Relaxed structures from a DFT study of TiSi2 (Cmcm); C49 structure, axes a < c < b, in tension along [001]

They can include metastable forms, forms that only their symmetry keeps from distorting, and reference structures, such as a clean host or a free molecule. Many lattices were held, and may come from another functional.

The crystal (TiSi2), relaxed in r2SCAN with its tensile strain held at 1% and its other strains free:
{"group": "Cmcm", "cell": {"a": 3.516, "b": 13.495, "c": 3.601}, "sites": [["Si", "4c", 0, 0.2494, 0.25], ["Si", "4c", 0, 0.442, 0.75], ["Ti", "4c", 0, 0.1032, 0.75]]}

The crystal (TiSi2), relaxed in r2SCAN with its tensile strain held at 2.5% and its other strains free:
{"group": "Cmcm", "cell": {"a": 3.501, "b": 13.455, "c": 3.654}, "sites": [["Si", "4c", 0, 0.249, 0.25], ["Si", "4c", 0, 0.4423, 0.75], ["Ti", "4c", 0, 0.1031, 0.75]]}

The crystal (TiSi2), relaxed in r2SCAN with its tensile strain held at 5% and its other strains free:
{"group": "Cmcm", "cell": {"a": 3.48, "b": 13.391, "c": 3.743}, "sites": [["Si", "4c", 0, 0.2484, 0.25], ["Si", "4c", 0, 0.4428, 0.75], ["Ti", "4c", 0, 0.1029, 0.75]]}

The crystal (TiSi2), relaxed in r2SCAN with its tensile strain held at 7.5% and its other strains free:
{"group": "Cmcm", "cell": {"a": 3.455, "b": 13.358, "c": 3.832}, "sites": [["Si", "4c", 0, 0.0567, 0.25], ["Si", "4c", 0, 0.2523, 0.75], ["Ti", "4c", 0, 0.3972, 0.25]]}

The crystal (TiSi2), relaxed in r2SCAN with its tensile strain held at 10% and its other strains free:
{"group": "Cmcm", "cell": {"a": 3.43, "b": 13.306, "c": 3.922}, "sites": [["Si", "4c", 0, 0.2469, 0.75], ["Si", "4c", 0, 0.444, 0.25], ["Ti", "4c", 0, 0.1026, 0.25]]}

The crystal (TiSi2), relaxed in r2SCAN with its tensile strain held at 12.5% and its other strains free:
{"group": "Cmcm", "cell": {"a": 3.408, "b": 13.266, "c": 4.011}, "sites": [["Si", "4c", 0, 0.2462, 0.25], ["Si", "4c", 0, 0.4449, 0.75], ["Ti", "4c", 0, 0.1024, 0.75]]}

The crystal (TiSi2), relaxed in r2SCAN with its tensile strain held at 15% and its other strains free:
{"group": "Cmcm", "cell": {"a": 3.387, "b": 13.237, "c": 4.1}, "sites": [["Si", "4c", 0, 0.2458, 0.25], ["Si", "4c", 0, 0.4457, 0.75], ["Ti", "4c", 0, 0.1021, 0.75]]}

The crystal (TiSi2), relaxed in r2SCAN with its tensile strain held at 17.5% and its other strains free:
{"group": "Cmcm", "cell": {"a": 3.361, "b": 13.213, "c": 4.189}, "sites": [["Si", "4c", 0, 0.2453, 0.25], ["Si", "4c", 0, 0.446, 0.75], ["Ti", "4c", 0, 0.1017, 0.75]]}

The crystal (TiSi2), relaxed in r2SCAN with its tensile strain held at 22.5% and its other strains free:
{"group": "Cmcm", "cell": {"a": 3.287, "b": 13.173, "c": 4.367}, "sites": [["Si", "4c", 0, 0.2438, 0.25], ["Si", "4c", 0, 0.4451, 0.75], ["Ti", "4c", 0, 0.1012, 0.75]]}

The crystal (TiSi2), relaxed in r2SCAN with its tensile strain held at 20% and its other strains free:
{"group": "Cmcm", "cell": {"a": 3.331, "b": 13.184, "c": 4.278}, "sites": [["Si", "4c", 0, 0.0543, 0.25], ["Si", "4c", 0, 0.2554, 0.75], ["Ti", "4c", 0, 0.3986, 0.25]]}

The crystal (TiSi2), relaxed in PBEsol with its tensile strain held at 1% and its other strains free:
{"group": "Cmcm", "cell": {"a": 3.504, "b": 13.325, "c": 3.595}, "sites": [["Si", "4c", 0, 0.2492, 0.25], ["Si", "4c", 0, 0.4402, 0.75], ["Ti", "4c", 0, 0.1024, 0.75]]}

The crystal (TiSi2), relaxed in PBEsol with its tensile strain held at 2.5% and its other strains free:
{"group": "Cmcm", "cell": {"a": 3.488, "b": 13.29, "c": 3.648}, "sites": [["Si", "4c", 0, 0.2487, 0.25], ["Si", "4c", 0, 0.4405, 0.75], ["Ti", "4c", 0, 0.1024, 0.75]]}

The crystal (TiSi2), relaxed in PBEsol with its tensile strain held at 5% and its other strains free:
{"group": "Cmcm", "cell": {"a": 3.463, "b": 13.237, "c": 3.737}, "sites": [["Si", "4c", 0, 0.248, 0.25], ["Si", "4c", 0, 0.4409, 0.75], ["Ti", "4c", 0, 0.1023, 0.75]]}

The crystal (TiSi2), relaxed in PBEsol with its tensile strain held at 7.5% and its other strains free:
{"group": "Cmcm", "cell": {"a": 3.434, "b": 13.2, "c": 3.826}, "sites": [["Si", "4c", 0, 0.2471, 0.25], ["Si", "4c", 0, 0.4413, 0.75], ["Ti", "4c", 0, 0.1021, 0.75]]}

The crystal (TiSi2), relaxed in PBEsol with its tensile strain held at 10% and its other strains free:
{"group": "Cmcm", "cell": {"a": 3.405, "b": 13.163, "c": 3.915}, "sites": [["Si", "4c", 0, 0.2461, 0.25], ["Si", "4c", 0, 0.4417, 0.75], ["Ti", "4c", 0, 0.102, 0.75]]}

The crystal (TiSi2), relaxed in PBEsol with its tensile strain held at 12.5% and its other strains free:
{"group": "Cmcm", "cell": {"a": 3.378, "b": 13.119, "c": 4.004}, "sites": [["Si", "4c", 0, 0.2454, 0.25], ["Si", "4c", 0, 0.4422, 0.75], ["Ti", "4c", 0, 0.1016, 0.75]]}

The crystal (TiSi2), relaxed in PBEsol with its tensile strain held at 15% and its other strains free:
{"group": "Cmcm", "cell": {"a": 3.349, "b": 13.092, "c": 4.093}, "sites": [["Si", "4c", 0, 0.2446, 0.25], ["Si", "4c", 0, 0.4427, 0.75], ["Ti", "4c", 0, 0.1012, 0.75]]}

The crystal (TiSi2), relaxed in PBEsol with its tensile strain held at 20% and its other strains free:
{"group": "Cmcm", "cell": {"a": 3.249, "b": 13.07, "c": 4.271}, "sites": [["Si", "4c", 0, 0.2422, 0.25], ["Si", "4c", 0, 0.4408, 0.75], ["Ti", "4c", 0, 0.1007, 0.75]]}

The crystal (TiSi2), relaxed in PBEsol with its tensile strain held at 17.5% and its other strains free:
{"group": "Cmcm", "cell": {"a": 3.312, "b": 13.066, "c": 4.182}, "sites": [["Si", "4c", 0, 0.2437, 0.25], ["Si", "4c", 0, 0.4422, 0.75], ["Ti", "4c", 0, 0.1008, 0.75]]}

The crystal (TiSi2), relaxed in RPBE with its tensile strain held at 1% and its other strains free:
{"group": "Cmcm", "cell": {"a": 3.555, "b": 13.628, "c": 3.633}, "sites": [["Si", "4c", 0, 0.2494, 0.25], ["Si", "4c", 0, 0.4413, 0.75], ["Ti", "4c", 0, 0.1033, 0.75]]}

The crystal (TiSi2), relaxed in RPBE with its tensile strain held at 2.5% and its other strains free:
{"group": "Cmcm", "cell": {"a": 3.54, "b": 13.585, "c": 3.687}, "sites": [["Si", "4c", 0, 0.249, 0.75], ["Si", "4c", 0, 0.4415, 0.25], ["Ti", "4c", 0, 0.1032, 0.25]]}

The crystal (TiSi2), relaxed in RPBE with its tensile strain held at 5% and its other strains free:
{"group": "Cmcm", "cell": {"a": 3.517, "b": 13.518, "c": 3.777}, "sites": [["Si", "4c", 0, 0.2483, 0.75], ["Si", "4c", 0, 0.4418, 0.25], ["Ti", "4c", 0, 0.103, 0.25]]}

The crystal (TiSi2), relaxed in RPBE with its tensile strain held at 7.5% and its other strains free:
{"group": "Cmcm", "cell": {"a": 3.49, "b": 13.468, "c": 3.867}, "sites": [["Si", "4c", 0, 0.2475, 0.25], ["Si", "4c", 0, 0.4422, 0.75], ["Ti", "4c", 0, 0.1028, 0.75]]}

The crystal (TiSi2), relaxed in RPBE with its tensile strain held at 10% and its other strains free:
{"group": "Cmcm", "cell": {"a": 3.463, "b": 13.424, "c": 3.957}, "sites": [["Si", "4c", 0, 0.2466, 0.75], ["Si", "4c", 0, 0.4427, 0.25], ["Ti", "4c", 0, 0.1025, 0.25]]}

The crystal (TiSi2), relaxed in RPBE with its tensile strain held at 12.5% and its other strains free:
{"group": "Cmcm", "cell": {"a": 3.439, "b": 13.373, "c": 4.047}, "sites": [["Si", "4c", 0, 0.2459, 0.25], ["Si", "4c", 0, 0.4436, 0.75], ["Ti", "4c", 0, 0.1021, 0.75]]}

The crystal (TiSi2), relaxed in RPBE with its tensile strain held at 15% and its other strains free:
{"group": "Cmcm", "cell": {"a": 3.415, "b": 13.342, "c": 4.137}, "sites": [["Si", "4c", 0, 0.2453, 0.75], ["Si", "4c", 0, 0.4443, 0.25], ["Ti", "4c", 0, 0.1017, 0.25]]}

The crystal (TiSi2), relaxed in RPBE with its tensile strain held at 17.5% and its other strains free:
{"group": "Cmcm", "cell": {"a": 3.383, "b": 13.323, "c": 4.227}, "sites": [["Si", "4c", 0, 0.2446, 0.75], ["Si", "4c", 0, 0.4445, 0.25], ["Ti", "4c", 0, 0.1013, 0.25]]}

The crystal (TiSi2), relaxed in RPBE with its tensile strain held at 22.5% and its other strains free:
{"group": "Cmcm", "cell": {"a": 2.933, "b": 13.764, "c": 4.407}, "sites": [["Si", "4c", 0, 0.2349, 0.25], ["Si", "4c", 0, 0.4331, 0.75], ["Ti", "4c", 0, 0.1033, 0.75]]}

The crystal (TiSi2), relaxed in RPBE with its tensile strain held at 21.25% and its other strains free:
{"group": "Cmcm", "cell": {"a": 3.316, "b": 13.279, "c": 4.362}, "sites": [["Si", "4c", 0, 0.243, 0.75], ["Si", "4c", 0, 0.4427, 0.25], ["Ti", "4c", 0, 0.1009, 0.25]]}

The crystal (TiSi2), relaxed in RPBE with its tensile strain held at 20% and its other strains free:
{"group": "Cmcm", "cell": {"a": 3.343, "b": 13.285, "c": 4.317}, "sites": [["Si", "4c", 0, 0.2436, 0.75], ["Si", "4c", 0, 0.4433, 0.25], ["Ti", "4c", 0, 0.101, 0.25]]}
